According to WC, Be₂Zn₃CdSe₂S₂Te₂ in P1 (remark: doubtful: it includes the strain energy of another functional's geometry) has a ΔH_mix relative to Be₂Zn₃CdSe₄Te₂ (P1) and Be₂Zn₃CdS₄Te₂ (P1) of 9.747 meV atom⁻¹.